DFT results

Ba₂CaS₃SeSn (space group Pm); HSE06; theoretical VBM–CBM gap 2.24 eV
TaTe4 (space group P4/mcc); PBEsol; elastic stiffness c44 11.04 GPa; Voigt-Reuss-Hill Poisson ratio ν_VRH 0.273; longitudinal wave speed c_L in a polycrystal 2.921 km s⁻¹; transverse sound velocity v_t of the polycrystalline aggregate 1.631 km s⁻¹; Debye temperature from elastic constants 176.5 K
MgSSe₇Zn₇ (space group P3m1); HLE17; theoretical minimum vertical band gap 2.385 eV
In2Ga2As3Sb (space group Amm2); PET-MAD-S 1.6 (machine-learned potential); E_f -0.33 eV/atom
AsBi₃Cd₄K₂Na₂ (space group I4mm); PET-OMat-S (machine-learned potential); volume per atom 31.9 Å3/atom
B3 beryllium selenide, sheared by +4.5% between the [001] and [110] axes; r2SCAN; lowest zone-centre optic mode frequency (negative when imaginary) 474.4 cm^-1; direction-averaged lattice contribution to the thermal conductivity at 300 K 93.47 W/m-K; directionally averaged lattice thermal conductivity at 300 K without isotope scattering 204.2 W/m-K
CsGaH₄ (space group F-43m); r2SCAN+D3(BJ); volume per atom 19.8 Å3/atom
BaBiLi (space group P4/nmm); HSE03; theoretical minimum vertical band gap 0.576 eV